Simulation summary

When the (11-20) facet of rhombohedral ordered CdS0.2Te0.8 (R3m, #160) (9.0 Å slab) is calculated with PBE+D3 (remark: doubtful: it includes the strain energy of another functional's geometry), the surface energy is 0.37 J/m².